DFT results

compound; symmetry; case; theory; remark; computed band-gap energy [eV]; measured
WSn3S2Se6; P2/m, #10; -; DFT (LDA); -; 0.00; -
Re2GaC; P-6m2; -; DFT-HSE06; -; 0.00; -
Cs2CaZn2S4; C2/m; +1% uniaxial strain along [010]; DFT-r2SCAN; -; 3.10; -
ZrGe; Pnma; at 4 GPa; optB86b-vdW; -; 0.00; ZrGe (Pnma) at ambient pressure: band gap = 0 eV (metallic, no gap)
Cs2PdHgBr6; I4/mmm, #139; ε_[100] = -2%, uniaxial; evGW0@PBEsol; -; 2.49; -
SnPt2SSe5; P3m1, #156; biaxial ε∥ = -2.4%, (0001) plane; rev-vdW-DF2; doubtful: the gap is so narrow that the bands may be crossed or inverted; 0.07; -
InGa4AlN6; Pmm2; -; DFT-r2SCAN; -; 1.73; -
Y2CoPt; P4/mmm, #123; -; rSCAN; -; 0.00; -